DFT results

With PET-OMat-S (machine-learned potential), we obtain for the Ga(Pd)[0] defect in MgPdGa (space group #187) (36-site supercell, all Δμ = 0 relative to the elemental phases) a defect formation energy of 1.32 eV. With r²SCAN+rVV10, we obtain for the Hg(Cd)[0] defect (site 3 of 5) in Cd₅Hg₂ZnS₈ (space group #1) (32-site supercell, all Δμ = 0 relative to the elemental phases) (remark: doubtful: it includes the strain energy of another functional's geometry) a defect formation energy of 1.19 eV. With PBEsol, we obtain for the V(Si)[0] defect (site 2 of 3) in Ta₄MoSi₃C₈ (space group #156) (48-site supercell, all Δμ = 0 relative to the elemental phases) a defect formation energy of 3.75 eV. Calculations on the Y(In)[0] defect in Y₈CoIn₃ (space group #186) (24-site supercell, all Δμ = 0 relative to the elemental phases) with PBEsol yield a defect formation energy of 2.66 eV.